Computed values

GGA-PBEsol gives Cd2HgTe3 in Cmc21, #36 an atomic volume of 34.4 Å^3/atom.
HSE predicts that ScCoPt2 in P4/mmm, #123 (remark: doubtful) has an atomic volume of 15.3 Å^3/atom.